At the r2SCAN level, La2CSe (space group R-3m) shows a La–C nearest-neighbor distance of 2.75 angstrom and a La–Se nearest-neighbor distance of 3.11 angstrom.
According to r2SCAN, Li2YScPd2Sn2 (space group P-4m2) has a m_e* (∥ ab) of 0.39 mₑ and a m_e*[001] of 2.1 mₑ.